With rev-vdW-DF2 with spin-orbit coupling, we obtain for a bilayer of MoSiGeN4 (N-Si-N-Mo-N-Ge-N from the bottom) on MoSi2N4 in AbBcBbA BaAcAaB stacking (stacking notation starts at the bottom, capitals mark anions, common in-plane lattice imposed on the layers) (remark: not checked against measurements) an absolute Γ-point VBM position (referenced to the vacuum above) of -6.018 eV, a proportion of the valence-band-edge state localised in layer 1 from the bottom of 48 %, a proportion of the valence-band-edge state localised in layer 2 from the bottom of 52 %, an EC(K) − E_vac,top of -4.519 eV, a contribution of layer 1 from the bottom to the conduction band minimum of 0.00 % and a contribution of layer 2 from the bottom to the conduction band minimum of 100 %. With r²SCAN+rVV10, we obtain for HfSSe stacked AbC BaC on a HfSe₂ layer, its Se side down and S side up (Se-Hf-S) (stacking notation starts at the bottom, capitals mark anions, common in-plane lattice imposed on the layers) (remark: not checked against measurements) an absolute Γ-point VBM position (referenced to the vacuum above) of -5.807 eV, a proportion of the valence-band-edge state localised in layer 1 from the bottom of 99 %, a proportion of the valence-band-edge state localised in layer 2 from the bottom of 1 %, an EC(M) − E_vac,top of -4.997 eV, a contribution of layer 1 from the bottom to the conduction band minimum of 96 % and a contribution of layer 2 from the bottom to the conduction band minimum of 4 %. Calculations on a bilayer of GaSe-type GaInSe2 (Se-Ga-In-Se from the bottom) on SnSe2 in AbC BaaB stacking (sites lettered from the bottom, anions in capitals, strained to a common lattice) with rev-vdW-DF2 (remark: not checked against measurements) yield a VBM energy with the top-side vacuum level set to zero of -6.103 eV and a vacuum-aligned CBM (top-side vacuum reference) of -5.737 eV. Calculations on α-In₂Se₃-type monolayer Ga₂SSe₂ (S-Ga-Se-Ga-Se, bottom to top) (reversed polarity (4-fold metal at top), cell clamped to the polar one (4-fold metal at bottom)) with r²SCAN+rVV10 (remark: not checked against measurements) yield a VBM with respect to the top-side vacuum level (at 0.22 of the way from Γ to M) of -5.074 eV and an EC(M) − E_vac,top of -3.435 eV. Calculations on a bilayer of ZrSSe (Se-Zr-S from the bottom) on ZrSSe (S-Zr-Se from the bottom) in AbC BcA stacking (site order: bottom to top, uppercase = anion) with rev-vdW-DF2 with spin-orbit coupling (remark: not checked against measurements) yield an absolute Γ-point VBM position (referenced to the vacuum above) of -5.827 eV, a proportion of the valence-band-edge state localised in layer 1 from the bottom of 50 %, a proportion of the valence-band-edge state localised in layer 2 from the bottom of 50 %, an EC(M) − E_vac,top of -5.407 eV, a contribution of layer 1 from the bottom to the conduction band minimum of 50 % and a contribution of layer 2 from the bottom to the conduction band minimum of 50 %. Calculations on ZrSSe stacked AbC AcB on a SnSe₂ layer, its Se side down and S side up (Se-Zr-S) (stacking notation starts at the bottom, capitals mark anions, common in-plane lattice imposed on the layers) with DFT-LDA (remark: not checked against measurements) yield a VBM energy with the top-side vacuum level set to zero of -5.826 eV and a vacuum-aligned CBM (top-side vacuum reference) of -5.379 eV. Calculations on a bilayer of boron phosphide on MoSSe (S-Mo-Se from the bottom) in AbA Cb stacking (stacking notation starts at the bottom, capitals mark anions, common in-plane lattice imposed on the layers) with rev-vdW-DF2 with spin-orbit coupling (remark: not checked against measurements) yield a vacuum-aligned VBM at K (upper-side vacuum) of -5.077 eV, a proportion of the valence-band-edge state localised in layer 1 from the bottom of 80 %, a proportion of the valence-band-edge state localised in layer 2 from the bottom of 20 %, an EC(K) − E_vac,top of -4.441 eV, a contribution of layer 1 from the bottom to the conduction band minimum of 4 % and a contribution of layer 2 from the bottom to the conduction band minimum of 96 %. With optB86b-vdW, we obtain for a bilayer of GaSe-type In2SeTe (Se-In-In-Te from the bottom) on GaSe-type In2SeTe (Te-In-In-Se from the bottom) in AbbA BaaB stacking (sites lettered from the bottom, anions in capitals) (remark: not checked against measurements) a VBM energy with the top-side vacuum level set to zero of -5.388 eV and a vacuum-aligned CBM (top-side vacuum reference) of -4.516 eV. With rev-vdW-DF2 with spin-orbit coupling, we obtain for the WSSe/WSSe bilayer (AbA BcB, bottom layer S-W-Se, top layer Se-W-S, both read upward) (strain: +2% biaxial, stacking order: bottom → top, anions: uppercase) (remark: not checked against measurements) an absolute Γ-point VBM position (referenced to the vacuum above) of -5.744 eV, a proportion of the valence-band-edge state localised in layer 1 from the bottom of 44 %, a proportion of the valence-band-edge state localised in layer 2 from the bottom of 56 %, an EC(K) − E_vac,top of -4.659 eV, a contribution of layer 1 from the bottom to the conduction band minimum of 99 % and a contribution of layer 2 from the bottom to the conduction band minimum of 1 %. With rev-vdW-DF2 with spin-orbit coupling, we obtain for Se-Ga-Ga-S-S-Ga-Ga-Se (bottom to top) Ga₂SSe bilayer of GaSe-type layers in AbbA BccB stacking (site order: bottom to top, uppercase = anion) (remark: not checked against measurements) an E_VBM relative to the top-surface vacuum level, at k = Γ + 0.14(K − Γ) of -5.758 eV, a proportion of the valence-band-edge state localised in layer 1 from the bottom of 50 %, a proportion of the valence-band-edge state localised in layer 2 from the bottom of 50 %, a conduction band minimum at Γ relative to the top vacuum level of -4.108 eV, a contribution of layer 1 from the bottom to the conduction band minimum of 49 % and a contribution of layer 2 from the bottom to the conduction band minimum of 51 %. With PBEsol with spin-orbit coupling, we obtain for an NbOI2-type monolayer of NbOBr2 (at -1% biaxial strain, relaxed from a polar start) (remark: not checked against measurements) a valence band maximum relative to the vacuum above (at 0.58 of the way from X to S) of -5.674 eV and an EC(Y) − E_vac,top of -4.914 eV. Calculations on 1L AlGaTe₃ (α-In₂Se₃ prototype, bottom→top Te-Al-Te-Ga-Te) (reversed polarity (4-fold metal at top), cell clamped to the polar one (4-fold metal at bottom)) with PBEsol with spin-orbit coupling (remark: not checked against measurements; the polar form is unstable) yield a VBM with respect to the top-side vacuum level (at 0.26 of the way from Γ to M) of -4.344 eV and a CBM with respect to the top-surface vacuum level (at 0.96 of the distance from Γ to M) of -3.731 eV. With rev-vdW-DF2, we obtain for a parallel bilayer of GaSe-type AlTe in AbbA BccB stacking (sites lettered from the bottom, anions in capitals) (remark: not checked against measurements) a VBM energy with the top-side vacuum level set to zero of -5.229 eV and a vacuum-aligned CBM (top-side vacuum reference) of -3.823 eV. With HSE06 on r²SCAN+rVV10 geometries, we obtain for monolayer HfSe2 on a polar monolayer of α-In2Se3-type In2Te3 (2×2 on √3×√3 cells, rotated by 30°, the polar layer strained to fit, the polar layer's dipole away from HfSe2, which lies on its sixfold side) (remark: not checked against measurements) a valence band maximum relative to the vacuum above (at 0.43 of the way from Γ to K in the supercell's folded zone) of -6.017 eV, a proportion of the valence-band-edge state localised in layer 1 from the bottom of 100 %, a proportion of the valence-band-edge state localised in layer 2 from the bottom of 0.00 %, a CBM energy vs. upper vacuum level (supercell Γ point) of -4.834 eV, a contribution of layer 1 from the bottom to the conduction band minimum of 1 % and a contribution of layer 2 from the bottom to the conduction band minimum of 99 %. Calculations on multilayer MoSe₂ (layers: 5, stacking: AbA BcB AbA CaC AbA) (site order: bottom to top, uppercase = anion) with optB86b-vdW (remark: not checked against measurements) yield a VBM energy with the top-side vacuum level set to zero of -5.177 eV and a vacuum-aligned CBM (top-side vacuum reference) of -4.256 eV. With PBEsol with spin-orbit coupling, we obtain for a CuInP₂S₆-type monolayer of CuGaP₂S₆ (relaxed from a polar start, dipole up) (remark: not checked against measurements; another form is lower than the polar one) an absolute Γ-point VBM position (referenced to the vacuum above) of -5.755 eV and a conduction band minimum at Γ relative to the top vacuum level of -4.177 eV.